Simulation summary

r2SCAN with spin–orbit coupling gives orthorhombic ScCuCaSeS2 (Cmcm) (remark: The undoped crystal's own electrons and holes change the coefficient by 10 μV/K or more up to 10¹⁸ per cm³ at 900 K, and the second set's often at heavier doping and lower temperature too. Those values hang on the gap, and on giving electrons and holes the same relaxation time. r2SCAN usually makes a gap too narrow. HSE06 gives these bands a gap of 1.64 eV) a Seebeck coefficient α at 900 K without doping of 9 uV/K.
DFT-r2SCAN predicts that Rb2OsO2F4 (C2/m) has an electric field gradient Vzz at Os of -49.5 ×10²¹ V/m² and an Os quadrupolar asymmetry parameter ηQ of 0.04.
DFT-HSE06 predicts that rhombohedral HoTlSe2 (R-3m) has a Seebeck coefficient α at 900 K without doping of 392 uV/K.
r2SCAN with spin–orbit coupling predicts that orthorhombic Mn2SiB2 (Cmmm) has a magnetic anisotropy constant K of 0.13 MJ/m³ and an anisotropy energy E_ani of 0.018 meV per magnetic atom.
r2SCAN+rVV10 gives tetragonal Pd3CaSr2Sb4 (P-4m2) a bulk-to-shear modulus ratio of 3.53.
DFT-r2SCAN predicts that CaAu2 (Imma) has an electric field gradient Vzz at Au of 19.6 ×10²¹ V/m² and an Au quadrupolar asymmetry parameter ηQ of 0.26.
r2SCAN with hybrid band edges gives the a-NbO1.52N0.65–MoTe2 monolayer interface (remark: a learned potential made the glass; this method failed its lab check) a conduction-edge offset (NbO1.52N0.65 relative to MoTe2) of -0.492 eV.
r2SCAN+rVV10 predicts that P63mc MoN(10-10) on R-3m LiPb(10-11) (remark: the work of separation and contact potential missed their lab checks) has a W_sep of 1.49 J m⁻² and a ΔΦ (MoN relative to LiPb) of 2.09 eV.
DFT-r2SCAN gives recoil-free γ-ray resonance absorption by iridium-193 in tetragonal Al2Ir2Ca (P4/mbm) an Ir quadrupole splitting of -5.67 mm/s, an electric field gradient Vzz at Ir of -36.2 ×10²¹ V/m² and an Ir quadrupolar asymmetry parameter ηQ of 0.33.
DFT-r2SCAN gives trigonal Zn2Pt2YBa (P-3m1) an electric field gradient Vzz at Pt of 17.1 ×10²¹ V/m² and a Pt quadrupolar asymmetry parameter ηQ of 0.00.
DFT-r2SCAN predicts that orthorhombic OsTiSr4O8 (Cmmm) has a spin stiffness D of 282 meV Å² and an exchange stiffness of 1.2 pJ/m.
DFT-r2SCAN predicts that La3BCCl3 (P-1) has a formation energy of -1.73 eV/atom.